Computed values

| Crystal | Space group | Method | Lowest zone-center optical phonon frequency (negative if imaginary) [1/cm] |
|---|---|---|---|
| MgCdTe2 | P3m1 | GGA-PBEsol | 31.36 |